First-principles data

- cubic CoNiZn₂ (space group Fm-3m), (110) surface, 4.0 Å thick film: PBEsol+DMFT largest paramagnetic-state d-shell local moment at long times 0.903 μB, max. d-shell μ_inst 1.503 μB, m*/m_band 2.899
- MnGa2S2Se2 (space group P1), neutral Se vacancy (site 1 of 2), 35-atom cell: PBEsol+DMFT largest paramagnetic-state d-shell local moment at long times 4.813 μB, max. d-shell μ_inst 4.833 μB
- CoTe (space group P4/nmm), Cl substituting for Te, 1 in 16: PBEsol+DMFT largest paramagnetic-state d-shell local moment at long times 0.460 μB, max. d-shell μ_inst 1.494 μB
- NiSeS (space group P213), (001) surface, 11.3 Å film: PBEsol+DMFT largest paramagnetic-state d-shell local moment at long times 0.526 μB, max. d-shell μ_inst 1.115 μB, m*/m_band 1.763
- monoclinic SrCuMnSe₃ (space group P2₁/m), neutral Mn_Cu center, 24-atom host supercell: PBEsol+DMFT largest paramagnetic-state d-shell local moment at long times 4.307 μB, max. d-shell μ_inst 4.374 μB
- rhombohedral IrCo (space group R-3m), (10-11) surface, 4.5 Å thick film: PBEsol+DMFT largest paramagnetic-state d-shell local moment at long times 0.975 μB, max. d-shell μ_inst 1.690 μB, m*/m_band 2.099
- MoNi7 (space group Fm-3m): PBEsol+DMFT largest paramagnetic-state d-shell local moment at long times 0.435 μB, max. d-shell μ_inst 1.802 μB
- monoclinic ZrTiNbN₃ (space group C2/c): PBEsol+DMFT largest paramagnetic-state d-shell local moment at long times 0.126 μB, max. d-shell μ_inst 1.608 μB, m*/m_band 1.141
- Rh6NiPt (space group Cmmm): PBEsol+DMFT largest paramagnetic-state d-shell local moment at long times 0.328 μB, max. d-shell μ_inst 1.317 μB, m*/m_band 1.387
- tetragonal V₂MoFe (space group P4/mmm), Ni_Fe center, 1/8 substitution: PBEsol+DMFT (remark: doubtful: the result may owe much to the strain of another method's geometry) largest paramagnetic-state d-shell local moment at long times 0.558 μB, max. d-shell μ_inst 1.881 μB
- cubic Hf₃N₄, Pd_Hf center, 1/12 substitution: PBEsol+DMFT largest paramagnetic-state d-shell local moment at long times 0.133 μB, max. d-shell μ_inst 0.959 μB
- AuNiBi2 (space group P-3m1), (10-10) surface, 3.8 Å film: PBEsol+DMFT largest paramagnetic-state d-shell local moment at long times 0.149 μB, max. d-shell μ_inst 0.946 μB, m*/m_band 1.337